First-principles data

Compound & Space group & Method & Reflectance (450 nm) [%] & Reflectance (550 nm) [%] & Reflectance (633 nm) [%] & Reflectance (650 nm) [%] \\
\hline
Hf$_{3}$Zr$_{4}$TaN$_{8}$ (hafnium zirconium tantalum nitride) & R-3m & r2SCAN meta-GGA & 81 & 90 & 93 & 93 \\
Mg$_{3}$In$_{2}$Ga intermetallic & Cmmm & r2SCAN meta-GGA & 82 & 81 & 74 & 73 \\